Computed values

Task: estimate the optB88-vdW result for a 2D sheet of Hf2ZrSe3Te3 (space group Cm) (1 monolayer).
Answer: DOS within ~0.2 eV of EF 0.145 states/eV per atom

Task: estimate the PBE+D3(BJ) result for a sheet of VSe2 (space group P-3m1) (3 layers) (remark: not the ground state).
Answer: DOS within ~0.2 eV of EF 0.652 states/eV per atom, near-EF spin polarization -4.24 % and largest local spin magnetic moment μ_spin 0.431 μB

Task: estimate the PBE+D3(BJ) result for ZrVS2Se2 (space group Pm).
Answer: DOS within ~0.2 eV of EF 0.482 states/eV per atom, near-EF spin polarization 73.18 % and largest local spin magnetic moment μ_spin 1.101 μB

Q: What does r2SCAN give for the (0001) surface of Cu2HfP2 (space group P-3m1) (18.3 Å film)?
A: The DOS within ~0.2 eV of EF is 0.124 states/eV per atom.